compound; symmetry; case; method; remark; result
hydroxylated hexagonal La2O3(0001), with 10.0 OH per nm²; -; "reaction O-H* + O-La(iPrCp)2* → (O)2La(iPrCp)* + iPrCpH (later ligand exchange; following O-H* + La(iPrCp)3 → O-La(iPrCp)2* + iPrCpH; the grafted La is bonded to one O and two OH of the surface), 1.20 nm² cell"; r2SCAN+rVV10; -; "Bader net atomic charge on the reacting O atom, transition state -1.32 e; Bader net atomic charge on the reacting H atom, transition state 0.31 e; Bader net atomic charge on the reacting La atom, transition state 2.01 e"
wurtzite GaN; P6_3mc; Fe_Ga-Be_i associate, net charge +1, S = 2 spin state, roughly Cs-symmetric; HSE06 hybrid DFT; -; "total net spin on beryllium atoms -0.01 electrons; total net spin on iron atoms 3.59 electrons; total net spin on gallium atoms 0.07 electrons; total net spin on nitrogen atoms 0.34 electrons"
amorphous gallium-zinc oxide (2:1 Ga:Zn); -; "Ga atom (bonded to 4 O; 3.34 Å from the defect) at an O vacancy holding two H (charge 0; as two H on metals; the missing O was bonded to 2 Ga and 2 Zn; nearest metals Zn at 1.7 Å, Ga at 2.0 Å, Ga at 2.2 Å, Zn at 2.4 Å and Zn at 3.5 Å)"; LAK on r2SCAN geometries; "such values missed their lab check; a learned potential made the glass"; C_Q(⁷¹Ga) 25.1 MHz
RuCl2(CO)3 adsorbed on Ru(0001) precovered with 13.8 Al per nm²; -; 1.02 nm² cell; RPBE//rev-vdW-DF2; "the same calculation in rev-vdW-DF2 missed its lab check on clean surfaces; an adsorbed state may be short-lived; it may split as it lands"; "E_ads (negative if bound) -1.86 eV; ΔE_ads relative to the clean surface (positive = weaker adsorption) 0.84 eV"